First-principles data

| formula | theory | result |
|---|---|---|
| S-doped Cu Σ13(510) GB (interstitial site 1) | PET-MAD (a learned potential) | average segregation energy per defect -0.552 eV; EGB 0.658 J m⁻²; grain boundary expansion 0.674 Å |
| (10-14) grain boundary in ruthenium with sulfur replacing the host atom at the more open site | PET-MAD (a learned potential) | average segregation energy per defect -0.474 eV; EGB 1.27 J m⁻²; grain boundary expansion 0.780 Å |
| Σ9(221) boundary in molybdenum with sulfur segregated to interstitial site 3 | r2SCAN | average segregation energy per defect -2.72 eV; EGB 0.812 J m⁻²; grain boundary expansion 0.647 Å; grain boundary specific resistivity 1.098 fΩ m² |
| Mo Σ3(112) with O_i at GB site 2 and O_Mo at the tight GB site | PET-MAD (a learned potential) | average segregation energy per defect -2.52 eV; EGB -6.04 J m⁻²; grain boundary expansion 1.04 Å |
| C-doped Mo Σ3(112) grain boundary (interstitial site 1) | PET-MAD (a learned potential, grain ang: 20, relaxed ang: 14) | average segregation energy per defect -1.34 eV; EGB -1.17 J m⁻²; grain boundary expansion 0.459 Å |
| a (10-11) grain boundary in Ru with C in hole 2 and O for its tight atom | PET-MAD (a learned potential) | average segregation energy per defect -0.843 eV; EGB -1.65 J m⁻²; grain boundary expansion 1.31 Å |
| a (21-30) grain boundary in Ru with C in hole 1, in a 2-fold cell | PET-MAD (a learned potential) | average segregation energy per defect -1.22 eV; EGB 1.18 J m⁻²; grain boundary expansion 0.274 Å |
| Σ5(210) boundary in Cu with C segregated interstitially at both position 1 and position 2 | r2SCAN (relaxing) | average segregation energy per defect -1.36 eV; EGB -2.05 J m⁻²; grain boundary expansion 1.18 Å |